Computed values

According to DFT (PBEsol), Ti2NbGe6 (space group C222, orthorhombic) has a ΔE_f of -0.50 eV atom⁻¹.

According to r²SCAN+rVV10, Sc replacing Sr in SrMgSi (space group Pnma, orthorhombic) (1 in 16) (remark: doubtful) has a net spin magnetisation per cell of 0.499 μB and a largest local magnetic moment (spin contribution) of 0.122 μB.

According to HSEsol, Pd3Al (space group P4/mbm) has an average DOS within approximately ±0.4 eV of the Fermi level of 0.327 states/eV per atom.

According to r2SCAN meta-GGA, Cd substituting for Ta in M-YTaO4 (space group C2/c) (1 in 4) has a net spin magnetisation per cell of 3 μB and a largest local magnetic moment (spin contribution) of 0.667 μB.

At the r2SCAN meta-GGA level, the neutral Si vacancy (site 2 of 6) in SnSi6C2Ge5 (space group P1, triclinic) (28-atom cell) (remark: doubtful: a label or description may not fit the structure that was computed) shows an average outward displacement of the defect's nearest neighbors of 0.064 Å.

At the r²SCAN+D3(BJ)-ATM level, a neutral Sr vacancy (11-fold site) in Sr2PdGe2 (space group C2/m) (30-atom cell) shows an average DOS within approximately ±0.4 eV of the Fermi level of 0.491 states/eV per atom.

According to HSE06 hybrid DFT, a Sr2AuN(110) slab (space group P21/m, monoclinic) (8.9 Å film) has a calculated energy band gap of 0.43 eV.

At the r2SCAN meta-GGA level, Si replacing P (4-fold site) in Sr3Ag2Zn2P4 (space group P-3m1, trigonal) (1 in 16) shows a ΔE_sub of 1.59 eV.